DFT results

| compound | symmetry | method | refractive index extrapolated to infinite wavelength | electronic contribution to the dielectric constant | refractive index n (λ = 589 nm) | Δn(λ → ∞) | birefringence at a wavelength of 589 nm | Abbe number (νd) |
|---|---|---|---|---|---|---|---|---|
| BeCsAsO4 | Pna21 | r²SCAN shifted to the HSE06 gap | 1.66 | 2.76 | 1.68 | 0.003 | 0.003 | 63 |